1. W at the bcc Mo Σ11 (113)[11̄0] symmetric tilt boundary, solute replacing Mo at 2.4 Å from the GB plane, coverage of 1 atom per 0.99 nm²: r²SCAN (remark: this method missed its lab check) E_seg vs. substitutional solute in bulk Mo (E_seg < 0: segregation favored) 0.03 eV